{"formula": "Sr3VN3", "sg": "No. 63", "case": "neutral vacancy on the Sr sublattice (v(Sr)) (site 2 of 2), 28-atom host supercell, chemical potentials taken from the elemental phases", "xc": "MACE-MPA-0 (machine-learned potential)", "formation enthalpy [eV]": 1.76}
{"formula": "W", "sg": "No. 229", "xc": "hybrid DFT (HSE06)", "density of states N(E) averaged over approximately EF ± 0.4 eV [states/eV per atom]": 0.338}
{"formula": "La2GeMoO8", "sg": "I-4", "case": "neutral La vacancy (site 2 of 2), 24-atom cell, from the pure elements", "xc": "DFT (r2SCAN)", "formation enthalpy [eV]": 14.41}
{"formula": "La6ZnIn", "sg": "I4/mmm", "xc": "DFT (LDA)", "density of states N(E) averaged over approximately EF ± 0.2 eV [states/eV per atom]": 1.197}